Compound; Symmetry; Case; Method; Remark; Result
individual Sb atom on the (0001) surface of Hf; -; -; transition-state theory on RPBE with PBEsol's prefactor; "the same calculation in r2SCAN+rVV10 missed its lab check on barriers; the slab's magnetism may be an artefact"; "hopping rate per path in the easiest direction at 25 °C 1.1e+10 s⁻¹; hopping rate per path in the easiest direction at 100 °C 3e+10 s⁻¹"
bare (-111)-oriented monoclinic ZrO2 surface; -; ordered monolayer of the phosphonic acid C12H24F3O3P (R-PO(OH)2 → RPO3H* + H*, R = 12,12,12-trifluorododecyl, H* on a surface anion), 2.25 molecules per square nanometre, with 1 in the computational cell; optB88-vdW on rev-vdW-DF2 geometries; "this kind of calculation missed its lab check; such changes were mostly too negative; protons moved, so the layer isn't quite the equation's product"; ΔΦ (vacuum level shift, no band bending) 0.00 eV
reaction Hf(N(CH3)2)4* + H* → Hf(N(CH3)2)3* + HN(CH3)2* on Hf/N-terminated HfN(100); -; -; optB88-vdW//rev-vdW-DF2; this method puts whole depositions too far uphill; reaction energy relative to isolated adsorbed species, without coadsorbate interactions 0.40 eV
a single Mg adatom on bare β-Mo2N(001); -; -; RPBE; the same calculation in r2SCAN+rVV10 missed its lab check on metal adatoms; adsorption energy referenced to the isolated gas-phase atom (negative if bound) -1.151 eV
sapphire (Al2O3); -; substitutional Ga on the Al site adjacent to substitutional N on the O site (Ga_Al–N_O), charge 0, spin 1/2, about C1 symmetry, nucleus: Al with 5 O at 1.84 to 2.02 Å and 1 N at 2.01 Å, 2.01 Å from the atom with the most spin; PBEsol on HSE06 geometries; the isotropic part lacks core polarization; "isotropic component of the aluminum-27 hyperfine interaction 6.27 MHz; ²⁷Al anisotropic hyperfine constant b (A∥ = a + 2b) 3.56 MHz"
gaseous 1,4-C6H4F2; -; name: 1,4-difluorobenzene; G0W0@ωB97X-D3(BJ)//ωB97X-D3(BJ); -; "IE of occupied level 7, numbered from the top with degenerate levels merged 15.7 eV; IE of occupied level 8, numbered from the top with degenerate levels merged 16.0 eV; IE of occupied level 9, numbered from the top with degenerate levels merged 16.4 eV; IE of occupied level 10, numbered from the top with degenerate levels merged 16.5 eV; IE of occupied level 11, numbered from the top with degenerate levels merged 17.6 eV; IE of occupied level 12, numbered from the top with degenerate levels merged 18.4 eV"
amorphous In-Ga-Zn oxide (In:Ga:Zn = 3:2:1); -; "In atom (bonded to 6 O; 3.97 Å from the defect) at an O vacancy holding one H (charge +1; as H on metal; the missing O was bonded to 2 In, 1 Ga and 1 Zn; nearest metals In at 2.0 Å, In at 2.1 Å, Ga at 2.7 Å, Zn at 2.9 Å and Zn at 3.0 Å)"; r2SCAN; "not checked against measurements; a learned potential made the glass; without the cell's charged background, about 0.2 eV higher per unit of positive charge; with the core hole its sign may differ"; "In 1s binding energy shift without final-state effects, relative to the In average in the defect-free film -0.26 eV; initial-state In 1s core-level binding energy shift relative to the same atom in the defect-free structure -0.09 eV"
wurtzite-type ZnO with cadmium substituted on 8.33% of the cation sites; -; (0001) film, in-plane biaxial strain +2%, a single quasi-random Zn44Cd4O48 configuration; r2SCAN; not checked against measurements; piezoelectrically stiffened longitudinal sound velocity along the c axis 5.86 km s⁻¹
cubic N1 Ta1; #225; freestanding 1.32-nm-thick (100)-oriented thin film, number of atomic layers N = 6; RPBE on rescaled r²SCAN geometries; -; g(EF), electronic density of states per atom at the Fermi level 0.365 states/(eV atom)
hexagonal B2 Nb1; #191; substitutional Re on the Nb site (Re_Nb); PBEsol on r²SCAN geometries; not checked against measurements; dissolution energy of Re with elemental bulk Re and Nb as reference states 2.99 eV
oxygen interstitial (O_i) in amorphous In-Ga oxide with In:Ga = 1:1; -; site whose q = 0 relaxed structure is a peroxide, cation distances 2.00 Å (Ga) and 2.16 Å (In) for one O, 2.22, 2.34 and 2.53 Å (all In) for the other; HSE06; "a learned potential made the glass; not checked against measurements, and a related check on crystals missed; a single hole may be bound too weakly; one site in one model; includes a lasting rearrangement of the glass"; "(-/0) CTL below the CBM 0.60 eV; (2-/-) CTL below the CBM 1.83 eV; (2-/-) CTL above the VBM 0.94 eV"
Si3H8_ad → SiH3SiH2_ad + SiH3_ad on I-precovered NbSi2(10-12) (Si-term., 5.2 I_ad/nm²); -; slab cell with a surface area of 1.53 nm²; harmonic transition-state theory on r²SCAN+rVV10//rev-vdW-DF2; "the same calculation in rev-vdW-DF2 missed its lab check on clean surfaces' barriers; DFT didn't follow the whole path"; log10 of the reactive uptake coefficient at 300 °C, excluding site blocking by the layer -8.9
near-interface oxygen interstitial in HfO2/SiO2/strained Si0.5Ge0.5(001) (lattice-matched in plane to Si); -; 0.8 Å into the amorphous SiO2 from interface 1, the upper (001) face of Si0.5Ge0.5 against SiO2, bonded to 2 Si at charge 0, bonded to 2 Si at charge -2, Fermi level at the VBM of Si0.5Ge0.5, against O2 molecules; r2SCAN; "one site in one model; includes a wider rearrangement of the stack; its rebonding leaves an atom further out short of a bond; not converged with the cell's size; its depth differs with its charge; not checked against measurements"; E_f (q = -2) -1.69 eV
1 ML H(fcc)/Ru(0001); -; "N atom (in C8H22N2Si; bonded to 2 H, C and Si) of reacted SiH2(NHtBu)2 (turned into C8H23N2Si (with H from the slab, on Ru)), surface coverage 0.63 nm⁻²"; RPBE ΔSCF on r²SCAN+rVV10 geometries; "not checked against measurements; other products may be lower"; core-level N 1s binding-energy shift (relative to N bonded to H, C and Si in gaseous SiH2(NHtBu)2, after adding the adsorbate-free surface's work function) 2.21 eV
amorphous Ga-Zn oxide (Ga:Zn = 2:1); -; "O atom (bonded to 2 Ga and 1 Zn; 2.78 Å from the defect) at an O vacancy holding one H (charge +1; as H on metal; the missing O was bonded to 2 Ga and 1 Zn; nearest metals Ga at 1.8 Å, Zn at 2.1 Å, Ga at 2.7 Å, Ga at 3.6 Å and Ga at 3.6 Å)"; r2SCAN; "such values missed their lab check; a learned potential made the glass"; "NQCC C_Q for ¹⁷O 5.51 MHz; asymmetry parameter of the nuclear quadrupole interaction 0.65"
a-In-Ga-O (cation ratio In:Ga = 2:1); -; O atom (bonded to 2 In and 2 Ga at 1.90 to 2.30 Å), undefected host, quenched structure no. 4; r²SCAN with semicore states; "such values missed their lab check; a learned potential made the glass"; NQCC C_Q for ¹⁷O 2.93 MHz